Calculated properties

The neutral point defect V_Pt in NdPtSi (space group I41md) (Pt-rich) was studied in r2SCAN, where its formation energy equals 3.0 eV.

Within r2SCAN+rVV10, the neutral point defect V_Se in kesterite-type Cu2ZnSiSe4 (Se-rich) is found to have a formation energy of 2.9 eV.

A neutral O vacancy in Sr2IrNbO6 (space group C2/m) (O-rich) was studied in r2SCAN, where its formation energy equals 4.5 eV.

The neutral point defect V_Sn in KPdSn2 (space group Cmcm) (Sn-rich) was studied in r2SCAN, where its formation energy equals 1.2 eV.

Within r2SCAN, the neutral point defect V_Cr in Rh2CrSn (space group I4/mmm) (Cr-rich) is found to have a formation energy of 1.3 eV.

Within r2SCAN, the neutral point defect V_Sc in CsCl-type ScPd (Sc-rich) is found to have a formation energy of 2.2 eV.

The neutral point defect V_Ca in Ca3Pd4Si4 (space group Immm) (Ca-rich) was studied in r2SCAN, where its formation energy equals 3.5 eV.

Within r2SCAN, a neutral Ni vacancy in CaNi2Ge (space group P63/mmc) (Ni-rich) is found to have a formation energy of 0.5 eV.

The neutral point defect V_O in corundum-type Mg4Ta2O9 (O-rich) was studied in r2SCAN, where its formation energy equals 6.4 eV.

Within r2SCAN+rVV10, the neutral point defect V_Se in alpha-Bi2Se3 (Se-rich) is found to have a formation energy of 1.9 eV.

The neutral point defect Vac_V in NiV2O6 (space group C2/c) (V-rich) was studied in r2SCAN+U, where its formation energy equals 10.9 eV.

Within r2SCAN+rVV10, the neutral point defect V_Se in Cs3Bi7Se12 (space group Cm) (Se-rich) is found to have a formation energy of 1.9 eV.